[PBEsol] Ru in place of Mo at the CSL interface of tetragonal MoSi2(110) with β-Si3N4(0001), solute coverage 1 atom per 0.53 nm², 3:1 coincidence cell, 29.9° rotation, Si3N4 strained 3.1% and 2.8% (remark: not checked against measurements; an idealized interface, with no sites tried inside the Si3N4): ΔE_seg for the lowest-energy segregation site, bulk MoSi2 substitutional reference (negative = attractive) = -2.28 eV
[r2SCAN] Al substituting for Mo at the (114)[1-10] symmetric tilt grain boundary in C11b MoSi2, substituting for Mo 2.1 Å from the boundary plane, one solute atom per 0.81 nm² (remark: not checked against measurements): segregation energy relative to a substitutional site in bulk MoSi2 (negative = favorable segregation) = -1.19 eV
[r2SCAN] P-on-Mo substitution at the tetragonal-MoSi2(110)/TiN(001) coincidence interface, solute coverage 1 atom per 1.06 nm², 6:12 coincidence cell, 1.7° rotation, TiN strained 2.7% and -3.8% (remark: not checked against measurements; an idealized interface, with no sites tried inside the TiN; the solute relaxes over 1 Å off that site): ΔE_seg for the lowest-energy segregation site, bulk MoSi2 substitutional reference (negative = attractive) = -4.01 eV